Computed values

Formula  Space group  Case  Functional  Energy relative to the unstrained cell [meV/atom]  Mean in-plane stress, positive in tension [GPa]
ordered Cd0.8Hg0.2Se  I-4m2  (100) biaxial strain, ε = +2%  LDA  5.558  1.593